Computed values

formula & symmetry & functional & result \\
\hline
triclinic CaTi4Sn3O12 & P-1 & DFT-PBEsol & computed smallest direct gap 1.54 eV \\
PON & I212121 & DFT-r2SCAN & computed smallest direct gap 6.28 eV \\
cubic Tl2Ti2O7 & Fd-3m & DFT-HSE06 & computed smallest direct gap 0.90 eV \\
monoclinic HfTi2O6 & C2/m & DFT-HSE06 & computed smallest direct gap 4.28 eV \\
tetragonal Ag3SbO4 & P4_122 & DFT-HSE06 & computed smallest direct gap 1.46 eV; computed band gap with SOC 1.04 eV \\
CdZnGe2As4 & I-4 & DFT-HSE06 & computed smallest direct gap 0.71 eV; computed band gap with SOC 0.62 eV \\
rhombohedral Be2SnO4 & R-3 & DFT-HSE06 & computed smallest direct gap 4.33 eV; computed band gap with SOC 4.33 eV \\
BaSnAs2 & I4/mcm & DFT-HSE06 & computed smallest direct gap 1.26 eV \\